Calculated properties

Within PBE0-D3(BJ)/SMD//B3LYP-D4, the aqueous cleavage of the Ge-O bond of Ge(OH)3-OGe(OH)3 (a cluster model of GeO2) by HF (2 further explicit waters, etchant at 1 mol/L, associative path) (remark: this method missed its lab check; in ωB97M-V/SMD it lies below a neighboring minimum, so is no barrier from that side) is found to have a Gibbs energy of the second transition state relative to the separated reactants (H transfer, 25 °C) of 20.1 kJ/mol.
Within LC-ωPBE-D3(BJ)/SMD//B3LYP-D4, the Zn(OH)(H$_{2}$O)$_{2}$-TeH + Br$_{2}$ reaction in water (Zn–Te bond oxidation, cluster model of ZnTe) (3 more waters included explicitly, 1 mol dm⁻³ etchant, oxidation proceeds stepwise) (remark: this method missed its lab check; no saddle was found, so a constrained structure stands in for it; in ωB97M-V/SMD it lies below a neighboring minimum, so is no barrier from that side; includes the metal's uptake of water; the metal may hold too few waters) is found to have a Gibbs energy of the second transition state relative to the separated reactants (Br-Br breaks, 25 °C) of -93.0 kJ/mol and a Gibbs energy of the third transition state relative to the separated reactants (Te-Br forms, 25 °C) of -125.0 kJ/mol.
the SiH(SiH$_{3}$)$_{2}$–Cl + HF reaction in water (Si–Cl cleavage, cluster model of Si following a halogen etch) (associative pathway, 3 additional explicit waters, etchant concentration 1 mol/L) was studied in PBE0-D3(BJ)/SMD//B3LYP-D4 (remark: this method missed its lab check; in ωB97M-V/SMD it lies below a neighboring minimum, so is no barrier from that side), where its Gibbs energy of the second transition state relative to the separated reactants (H transfer, 25 °C) equals 4.8 kJ/mol.
Within r²SCAN-D4/SMD//B3LYP-D4, the breaking of the W-O bond in a cluster model of WO$_{3}$, WO$_{2}$(OH)-OWO$_{2}$OH, on reaction with H$_{3}$PO$_{4}$ in the aqueous phase (plus 6 explicit H2O, etchant conc. 1 M, route beginning with attachment of the incoming group to the metal) (remark: this method missed its lab check; the vibrations don't confirm a saddle; includes the metal's uptake of water; the metal may hold too few waters; forms with a further bridge, which can be much lower, were left out) is found to have a Gibbs energy of the second transition state relative to the separated reactants (W-O breaks, 25 °C) of -21.7 kJ/mol.
aqueous-phase Si–H scission by HF$_{2}$⁻ in the Si(SiH$_{3}$)$_{3}$-H cluster model of Si (1 further explicit water, etchant at 1 mol/L, associative path) was studied in ωB97M-V/SMD//B3LYP-D4 (remark: this method missed its lab check; no saddle was found, so a constrained structure stands in for it; with so few waters the separated reactants lie too high, so the etchant seems too reactive), where its Gibbs energy of the second transition state relative to the separated reactants (Si-H breaks and H transfer, 25 °C) equals 89.4 kJ/mol.
Within ωB97M-V/C-PCM//B3LYP-D4, the breaking of the Si-O bond in a cluster model of SiO$_{2}$, SiF$_{3}$-OSiH$_{3}$, on reaction with HF in the aqueous phase (1 M etchant, no further explicit water, associative path) (remark: this method missed its lab check; no saddle was found, so a constrained structure stands in for it; in ωB97M-V/SMD it lies below a neighboring minimum, so is no barrier from that side) is found to have a Gibbs energy of the second transition state relative to the separated reactants (Si-O breaks, 25 °C) of 21.6 kJ/mol.
Si–Si bond rupture in aqueous medium with OH⁻ as the etching species (silicon represented by the cluster Si(OH)$_{3}$–SiH(SiH$_{3}$)$_{2}$) (associative pathway, 3 additional explicit waters, etchant concentration 1 mol/L) was studied in ωB97M-V/C-PCM//B3LYP-D4 (remark: this method missed its lab check; in ωB97M-V/SMD it lies below a neighboring minimum, so is no barrier from that side), where its Gibbs energy of the second transition state relative to the separated reactants (Si-Si breaks, 25 °C) equals -1.1 kJ/mol.
Si–F bond cleavage in Si(OH)$_{3}$-F by H2O in aqueous solution (+2 explicit H2O, pure H2O, associative) was studied in DLPNO-CCSD(T)/CBS//B3LYP-D4 plus ωB97M-V/SMD solvation (remark: this method missed its lab check; in ωB97M-V/SMD it lies below a neighboring minimum, so is no barrier from that side), where its Gibbs energy of the second transition state relative to the separated reactants (2 H transfers, 25 °C) equals 75.9 kJ/mol.
the GaCl$_{2}$(H$_{2}$O)-AsH$_{2}$ + Br$_{2}$ reaction in water (Ga–As bond oxidation, cluster model of GaAs) (3 more waters included explicitly, 1 mol dm⁻³ etchant, oxidation proceeds stepwise) was studied in ωB97M-V/SMD//B3LYP-D4 (remark: this method missed its lab check; in ωB97M-V/SMD it lies below a neighboring minimum, so is no barrier from that side; includes the metal's uptake of water; the metal may hold too few waters), where its Gibbs energy of the second transition state relative to the separated reactants (Ga-As breaks, 25 °C) equals -163.2 kJ/mol.
the aqueous cleavage of the Si-O bond of Si(OH)2-O in the ring Si(OH)2O(SiH2O)4 (a cluster model of SiO2) by HF with HCl (associative mechanism, 3 additional explicit waters, preformed etchant complex at 1 mol/L) was studied in LC-ωPBE-D3(BJ)/SMD//B3LYP-D4 (remark: this method missed its lab check; in ωB97M-V/SMD it lies below a neighboring minimum, so is no barrier from that side), where its Gibbs energy of the second transition state relative to the separated reactants (H transfer, 25 °C) equals 37.4 kJ/mol.
aqueous Si–N bond cleavage in Si(NHSiH$_{3}$)(NH$_{2}$)$_{2}$-NH$_{2}$ (Si3N4 cluster model) by H2O with the assistance of H$_{3}$PO$_{4}$ (associative pathway, 3 additional explicit waters, etchant concentration 1 mol/L) was studied in PBE0-D3(BJ)/SMD//B3LYP-D4 (remark: this method missed its lab check), where its Gibbs energy of the second transition state relative to the separated reactants (2 H transfers, 25 °C) equals -25.0 kJ/mol and its Gibbs energy of the third intermediate relative to the separated reactants (adduct, 25 °C) equals -66.9 kJ/mol.
the aqueous cleavage of the Si-C bond of SiF3-CH2Cl (a cluster model of a low-k film, as made or after a plasma) by water (3 further explicit waters, in pure water, associative path) was studied in ωB97M-V/SMD//B3LYP-D4 (remark: this method missed its lab check; in ωB97M-V/SMD it lies below a neighboring minimum, so is no barrier from that side), where its Gibbs energy of the second transition state relative to the separated reactants (H transfer, 25 °C) equals 13.1 kJ/mol.
the aqueous cleavage of the Hf-O bond of Hf(OH)3-OZr(OH)3 (a cluster model of doped or mixed HfO2) by HF (3 further explicit waters, etchant at 1 mol/L, a path on which the metal first binds the new group) was studied in ωB97M-V/C-PCM//B3LYP-D4 (remark: this method missed its lab check; includes the metal's uptake of water; the metal may hold too few waters; forms with a further bridge, which can be much lower, were left out), where its Gibbs energy of the second transition state relative to the separated reactants (Hf-O breaks, 25 °C) equals -129.0 kJ/mol.
Within LC-ωPBE-D3(BJ)/SMD//B3LYP-D4, cleavage of the Si-N bond of SiF$_{2}$-NH in ring SiF$_{2}$NH(SiH$_{2}$NH)$_{3}$, a cluster model of silicon nitride, by HF plus H$_{3}$O⁺ in water (associative mechanism, 3 additional explicit waters, preformed etchant complex at 1 mol/L) (remark: this method missed its lab check; in ωB97M-V/SMD it lies below a neighboring minimum, so is no barrier from that side) is found to have a Gibbs energy of the second transition state relative to the separated reactants (H transfer, 25 °C) of -8.7 kJ/mol.
the cleavage of the Si–O bond by aqueous OH⁻ in the SiF$_{3}$-OSi(OH)$_{3}$ cluster model of SiO$_{2}$ (associative pathway, 2 additional explicit waters, etchant concentration 1 mol/L) was studied in ωB97M-V/SMD//B3LYP-D4 (remark: this method missed its lab check; in ωB97M-V/SMD it lies below a neighboring minimum, so is no barrier from that side), where its Gibbs energy of the second transition state relative to the separated reactants (Si-O forms, 25 °C) equals -67.2 kJ/mol.